When an unsupported 8-cation-layer (110) slab cleaved from ferroelectric o-Hf$_{0.5}$Zr$_{0.5}$O$_2$ (Pca21) (P$_s$ along c, interleaved Hf and Zr atomic layers, double-sided H$_2$O adsorption, 2 per side per 37 Å² cell) is calculated with r²SCAN+rVV10 (remark: not checked against measurements; sensitive to the arrangement of H), the average bond distance in metal layer 7 counting from the face with the higher vacuum energy is 2.128 Å and the average bond distance in metal layer 8 counting from the face with the higher vacuum energy is 2.099 Å.